{"formula": "Zr5W2", "sg": "R-3m", "xc": "DFT (r2SCAN)", "remark": "doubtful: the cells may differ in a second way, such as a distortion that only some of them made, so their differences needn't come from the stated change", "elastic modulus C33 [GPa]": 213.5, "elastic modulus C44 [GPa]": 30.56}
{"formula": "KNaSr2Cl6", "sg": "R3", "xc": "DFT-PBEsol", "elastic modulus C33 [GPa]": 26.67, "elastic modulus C44 [GPa]": 9.89, "Hill-averaged Poisson ratio": 0.345, "v_L (polycrystal) [km/s]": 3.652, "aggregate shear-wave velocity V_S [km/s]": 1.777, "Debye temperature from elastic constants [K]": 190.3}
{"formula": "Bi2SSe2", "sg": "R3m", "xc": "rev-vdW-DF2", "elastic modulus C33 [GPa]": 38.69, "elastic modulus C44 [GPa]": 23.39, "Hill-averaged Poisson ratio": 0.244}
{"formula": "La2RhIn4Pb2", "sg": "I4/mmm", "case": "on the lattice of La2RhIn4Ge2", "xc": "DFT (r2SCAN)", "elastic modulus C33 [GPa]": 189.1, "elastic modulus C44 [GPa]": 22.29, "Hill-averaged Poisson ratio": 0.331, "v_L (polycrystal) [km/s]": 4.048, "aggregate shear-wave velocity V_S [km/s]": 2.035, "Debye temperature from elastic constants [K]": 234.3}
{"formula": "TiWN", "sg": "P4/nmm", "xc": "hybrid DFT (HSE06)", "elastic modulus C33 [GPa]": 561.2, "elastic modulus C44 [GPa]": 134.4, "Hill-averaged Poisson ratio": 0.285, "v_L (polycrystal) [km/s]": 6.453, "aggregate shear-wave velocity V_S [km/s]": 3.539, "Debye temperature from elastic constants [K]": 516.2}
{"formula": "Sr2AuP", "sg": "R3m", "case": "on the lattice of Ba2AuP", "xc": "DFT (r2SCAN)", "elastic modulus C33 [GPa]": 28.98, "elastic modulus C44 [GPa]": 3.20, "Hill-averaged Poisson ratio": 0.277}
{"formula": "Hf4Mo", "sg": "R-3m", "case": "on the lattice of Ta4Mo", "xc": "DFT-PBEsol", "elastic modulus C33 [GPa]": 316.8, "elastic modulus C44 [GPa]": 55.72, "Hill-averaged Poisson ratio": 0.359, "v_L (polycrystal) [km/s]": 4.308, "aggregate shear-wave velocity V_S [km/s]": 2.019, "Debye temperature from elastic constants [K]": 262.7}
{"formula": "MgLa2SiS6", "sg": "R-3", "xc": "DFT-PBEsol", "elastic modulus C33 [GPa]": 107.0, "elastic modulus C44 [GPa]": 11.39, "Hill-averaged Poisson ratio": 0.380, "v_L (polycrystal) [km/s]": 4.732, "aggregate shear-wave velocity V_S [km/s]": 2.083, "Debye temperature from elastic constants [K]": 257.0}
{"formula": "9R-BaGeO3", "sg": "R-3m", "xc": "hybrid DFT (HSE06)", "elastic modulus C33 [GPa]": 332.2, "elastic modulus C44 [GPa]": 52.25, "Hill-averaged Poisson ratio": 0.257, "v_L (polycrystal) [km/s]": 5.829, "aggregate shear-wave velocity V_S [km/s]": 3.334, "Debye temperature from elastic constants [K]": 469.1}
{"formula": "Ba4Ga", "sg": "I4/m", "xc": "DFT-PBEsol", "elastic modulus C33 [GPa]": 33.38, "elastic modulus C44 [GPa]": 10.70, "Hill-averaged Poisson ratio": 0.232, "v_L (polycrystal) [km/s]": 2.293, "aggregate shear-wave velocity V_S [km/s]": 1.354, "Debye temperature from elastic constants [K]": 124.3}
{"formula": "Ta7Ru", "sg": "I4/mmm", "xc": "DFT (r2SCAN)", "elastic modulus C33 [GPa]": 315.9, "elastic modulus C44 [GPa]": 63.15, "Hill-averaged Poisson ratio": 0.357, "v_L (polycrystal) [km/s]": 4.346, "aggregate shear-wave velocity V_S [km/s]": 2.051, "Debye temperature from elastic constants [K]": 265.5}
{"formula": "MoPt5Cu4", "sg": "P4/mmm", "xc": "DFT (r2SCAN)", "elastic modulus C33 [GPa]": 259.8, "elastic modulus C44 [GPa]": 110.8, "Hill-averaged Poisson ratio": 0.332, "v_L (polycrystal) [km/s]": 4.601, "aggregate shear-wave velocity V_S [km/s]": 2.307, "Debye temperature from elastic constants [K]": 321.2}
{"formula": "Y2Pt3PdCd2", "sg": "P3m1", "xc": "DFT-PBEsol", "elastic modulus C33 [GPa]": 193.4, "elastic modulus C44 [GPa]": 38.31, "Hill-averaged Poisson ratio": 0.356, "v_L (polycrystal) [km/s]": 3.971, "aggregate shear-wave velocity V_S [km/s]": 1.880, "Debye temperature from elastic constants [K]": 233.8}
{"formula": "NaNi2AlSe4", "sg": "I-42m", "xc": "DFT-PBEsol", "elastic modulus C33 [GPa]": 42.32, "elastic modulus C44 [GPa]": 9.65, "Hill-averaged Poisson ratio": 0.376, "v_L (polycrystal) [km/s]": 3.917, "aggregate shear-wave velocity V_S [km/s]": 1.746, "Debye temperature from elastic constants [K]": 214.3}
{"formula": "LaIr2Sn2", "sg": "I4/mmm", "case": "on the lattice of LaIr2Ga2", "xc": "DFT-PBEsol", "elastic modulus C33 [GPa]": 410.0, "elastic modulus C44 [GPa]": 72.98, "Hill-averaged Poisson ratio": 0.386, "v_L (polycrystal) [km/s]": 5.036, "aggregate shear-wave velocity V_S [km/s]": 2.167, "Debye temperature from elastic constants [K]": 276.3}
{"formula": "Ti2Co3Al", "sg": "R-3m", "xc": "DFT-PBEsol", "elastic modulus C33 [GPa]": 338.9, "elastic modulus C44 [GPa]": 78.91, "Hill-averaged Poisson ratio": 0.280, "v_L (polycrystal) [km/s]": 7.032, "aggregate shear-wave velocity V_S [km/s]": 3.886, "Debye temperature from elastic constants [K]": 557.1}